Simulation summary

anosovite-type tritantalum pentanitride, La dopant on a Ta site ($\mathrm{La_{Ta}}$), 8f site, 6-fold N coordination, ⟨d⟩ = 2.09 Å; hybrid DFT (HSE06); shortest La–N bond length, q = +4 2.18 Å; off-center displacement of La (charge state +4) 1.76 Å; shortest La–N bond length, q = 0 2.33 Å; off-center displacement of La (charge state 0) 0.52 Å; shortest La–N bond length, q = -2 2.19 Å; off-center displacement of La (charge state -2) 0.28 Å
Si(100)-(2×1), with one Cl on each dimer atom, reaction SiCl4 → SiCl3* + Cl* (opening one of the surface's Si-Si bonds), 1.18 nm² cell; rev-vdW-DF2//r2SCAN+rVV10 (remark: r2SCAN+rVV10 missed its lab check on barriers); activation barrier relative to the adsorbed state 3.55 eV; transition-state energy relative to the separated reactants 3.29 eV
amorphous In-Zn-O with In:Zn = 1:2, In atom (bonded to 6 O; 3.69 Å from the defect) at an O vacancy holding two H (charge +2; as one H on metal and a hydroxyl; the missing O was bonded to 2 In and 2 Zn; nearest metals Zn at 1.9 Å, In at 2.0 Å, In at 2.3 Å, Zn at 3.0 Å and Zn at 3.5 Å); LAK on r2SCAN geometries (remark: such values missed their lab check, which had only other elements; a learned potential made the glass); C_Q(¹¹⁵In) 266 MHz
BuSH adsorbed on bare RuO2(110), coverage 0.85 per nm², reacted: split into C4H9S (on Ru) and H (on O), 1 S-H bond opened; r2SCAN+rVV10 (remark: this method missed its lab check; the slab's magnetism is unchecked; the slab's magnetism is probably much exaggerated; other products may be lower); E$_{ads}$ for reactive adsorption from the gas phase (negative if exothermic) -2.79 eV
PtAl (P213), free-standing 1.2 nm diameter [100] nanowire, 38 atoms per repeat, as Al19Pt19, 300 K, current along the wire; DFT (r2SCAN) (remark: not checked against measurements); conductance in the ballistic limit (Fermi energy shifted by -0.2 eV) 3.13 G₀; conductance in the ballistic limit (Fermi energy shifted by -0.1 eV) 2.68 G₀; conductance in the ballistic limit (Fermi energy shifted by +0.1 eV) 3.69 G₀; conductance in the ballistic limit (Fermi energy shifted by +0.2 eV) 4.08 G₀
wz-Al$_{0.67}$Sc$_{0.33}$N with a cation-site Ga concentration of 16.7%, zero pressure, single Al$_{24}$Sc$_{16}$Ga$_{8}$N$_{48}$ SQS realization, uniform (no nucleation or domain walls) switching through the layered hexagonal structure; DFT-PBEsol (remark: the same calculation in r2SCAN+rVV10 missed its lab check; real films switch at far lower fields); intrinsic coercive field for forward switching, from the steepest slope of the energy path 11.9 MV/cm; intrinsic coercive field from the maximum slope of the switching path, backward 12.1 MV/cm
4H-SiC (P63mc) with Ga on 2.78% of the C sites (1.3×10²¹ cm⁻³), periodic array of neutral dopants, site beside 4 Si (hexagonal), at the undoped r2SCAN lattice, site symmetry 3m, no spin-orbit coupling; LAK on r2SCAN geometries (remark: not checked against measurements; another form is close in energy, and other methods may prefer it; the valence band edge is ill-defined); calculated mean energy of the minority-spin Ga p level in the gap (above the valence band edge) 1.10 eV; calculated bottom of the minority-spin Ga p level in the gap (above the valence band edge) 0.64 eV; calculated top of the minority-spin Ga p level in the gap (above the valence band edge) 1.79 eV; filling of the minority-spin Ga p level in the gap 67 %; share on Ga of the minority-spin Ga p level in the gap 31 %
rutile TiO$_{2}$ with 1 Al_Ti and 1 H_i per 16-f.u. cell, lowest-energy configuration found, relaxed to zero stress, space group P1, ideal rutile axes with a ≤ b, single domain at 0 K and constant strain; DFT-PBEsol (remark: the same calculation in r2SCAN+rVV10 missed its lab check; the rutile cell can't hold a distortion that may lower it; the cell is polar, so this may be a frozen ferroelectric's response; undoped rutile TiO2 comes out much too soft); dielectric constant along c between fields of ±1 MV/cm 252; induced polarization P$_{ind}$ at E = 1 MV/cm (along c, stiffer polarity) 20.79 μC/cm²; energy storage density at 1 MV/cm in the stiffer direction along the c axis 8.37 J/cm³; field-induced polarisation along c at 1 MV/cm, softer sense 23.62 μC/cm²; electrostatic energy density stored under a field of 1 MV/cm applied in the softer sense of the c axis 9.61 J/cm³
cleavage of the CoF(CO)–CO bond in gas-phase CoF(CO)$_{2}$; B2GP-PLYP-D3(BJ)//ωB97X-D3(BJ) (remark: not checked against measurements; spin-contaminated); bond dissociation energy (BDE) at 0 K 0.58 eV
the reaction BHOC(CH3)(CHC(CH3)(O))* → BOC(CH3)(CHC(CH3)(O))* + H* on Ru(10-15); RPBE//rev-vdW-DF2 (remark: not checked against measurements); ΔE of reaction with adsorbates at infinite separation -0.59 eV
monoclinic ZrO2 (P21/c), interstitial O, charge -2, atom: Zr with 8 O at 2.06 to 2.39 Å, 2.1 Å from the defect; PBEsol ΔSCF on r2SCAN geometries (remark: such values missed their lab check, which had only other elements); Zr 3d core-level shift relative to the perfect crystal -0.58 eV
interstitial H near the Si$_{3}$N$_{4}$/GaN interfaces on both polar faces, 1.8 Å into the amorphous Si3N4 from interface 2, the N face, (000-1), of GaN against Si3N4, bonded to 1 N at charge +1, bonded to 1 Si at charge -1, Fermi level at the VBM of GaN, against H2 molecules; hybrid DFT (HSE06) (remark: one site in one model; its depth differs with its charge; not checked against measurements); defect formation energy E$_{f}$ for q = -1 3.25 eV
magnesium replacing silicon at a (112)[1$\bar{1}$0] symmetrical tilt boundary in C11b MoSi$_{2}$, solute coverage 1.22 atoms/nm²; DFT (r2SCAN); minimum Mg-Si distance 2.51 Å; minimum Mg-Mo distance 2.72 Å; Bader partial charge on the Mg solute 1.59 e; additional expansion perpendicular to the boundary plane vs. the clean boundary 0.02 Å
gas-phase reaction Hf(CH3O)3Cp + HOSiH2OSiH2OH → Hf(OSiH2OSiH2OH)(CH3O)2Cp + CH3OH, second reactant: a molecular model of a pair of neighbouring silanols; surface modeled: silica; ωB97X-D3(BJ); R_Hf–O (reacting bond in reactant 1) 1.94 Å; MBO(Hf–O) for the reacting bond in the first reactant 1.02; Hirshfeld stockholder charge of the first reactant's hafnium atom 0.73 e; H-O distance (shorter reacting bond in the second reactant) 0.96 Å; H-O Mayer bond order (shorter reacting bond in the second reactant) 0.94; H-O distance (longer reacting bond in the second reactant) 0.97 Å
the reaction NH3* + O* → NH2* + OH* on Mo(110) precovered with 8.0 O per nm², 1.12 nm² cell; rev-vdW-DF2 (remark: this method missed its lab check on clean surfaces' barriers); ΔE‡ from the separately adsorbed reactants 1.04 eV; reverse reaction barrier with respect to separately adsorbed products 0.75 eV; ΔE$_{a}$,app (covered − clean), with gas-phase reference states 0.53 eV
aqueous cleavage of the B-O bond of B(OH)2-OSi(OH)3 (a cluster model of borosilicate glass) by HO2⁻ (keeping its O-O bond), 3 additional explicit water molecules, 1 M etchant, associative mechanism; LC-ωPBE-D3(BJ)/SMD//B3LYP-D4 (remark: this method missed its lab check; the change with temperature is unreliable); log₁₀(k$_{TST}$/s⁻¹) per bond (80 °C, [etchant] = 1 M) 5.2
4H-carborundum, In dopant on a Si site ($\mathrm{In_{Si}}$), 4H polytype, charge 0, spin 1/2, on the hexagonal site of Si, about C1 symmetry, nucleus: Si with 4 C at 1.85 to 1.89 Å, 1.85 Å from the atom with the most spin; r2SCAN on HSE06 geometries; N↑ − N↓ in the atom's Voronoi cell 0.000 electrons
the aqueous cleavage of the Si-O bond of Si(OH)2F-OSiH3 (a cluster model of SiO2) by HCl, 3 further explicit waters, etchant at 1 mol/L, its parts already together, direct path with no adduct; ωB97M-V/SMD//B3LYP-D4 (remark: this method missed its lab check); gas-phase electronic contribution to the activation free energy at 25 °C -51.2 kJ mol⁻¹; continuum solvation component of the Gibbs free energy barrier at 25 °C 83.8 kJ mol⁻¹; zero-point energy contribution to the Gibbs free energy of activation at 25 °C 4.6 kJ mol⁻¹; thermal correction to ΔH‡ at 25 °C (ZPE not included) 3.9 kJ mol⁻¹; −TΔ‡S (25 °C) 43.8 kJ mol⁻¹
decomposition of adsorbed BN(C(CH$_{3}$)(NCH$_{3}$))(CH$_{3}$) to adsorbed Me-amd and an adsorbed boron atom on Cu(111), Me-amd: N,N'-dimethylacetamidinate; rev-vdW-DF2 (remark: not checked against measurements); ΔE of reaction with adsorbates at infinite separation 1.90 eV
SiCl$_{3}$N(C(CH$_{3}$)(NCH$_{3}$))(CH$_{3}$) adsorbed on the Si-terminated (111) surface of CoSi$_{2}$; rev-vdW-DF2 (remark: a lower, chelated state may have been missed); longest Si-Cl bond length in the adsorbate 2.06 Å
CoCl$_{2}$ (10$\bar{1}$4) surface, reaction Co* + 2 Cl* + en(g) → Co vacancy + CoCl2(en)(g) (en = ethylenediamine) at a top Co atom (originally bonded to 5 Cl), surface area of 1.49 nm² per cell; HSE06-D3(BJ)//r2SCAN+rVV10 (remark: not checked against measurements); overall reaction energy per removed atom 0.88 eV
rearranged model of amorphous Al$_{2}$O$_{3}$ with OH termination in which bromine replaces 0.9 OH groups per square nanometer, reaction OH(surface) + HBr(g) → Br(surface) + H2O(g), surface area of 1.11 nm² per cell; r2SCAN+rVV10 (remark: not checked against measurements; one patch of a glass that a learned potential made); mean energy of reaction for building up this coverage from zero -0.38 eV
amorphous In-Ga-Zn-O (In:Ga:Zn = 2:1:1), O atom (bonded to 2 In and 2 Zn at 1.96 to 2.22 Å), non-defective cell, melt-quench realization 3; HSE06 on r2SCAN geometries (remark: such values missed their lab check; a learned potential made the glass); NQCC C_Q for ¹⁷O 2.21 MHz
amorphous Si:H at 10 at.% H concentration (cell composition H$_{12}$Si$_{108}$), one NH3 molecule, min.-energy site, 1 cell, d(center–nearest atom) = 2.73 Å in pristine glass, min. contact d(H···H) = 1.85 Å; r2SCAN+rVV10 (remark: not checked against measurements; a learned potential made the glass; bonds of the glass change); solution energy E$_{sol}$ (gas-phase reference, negative = bound) -1.26 eV; ZPE correction to the solution energy 0.13 eV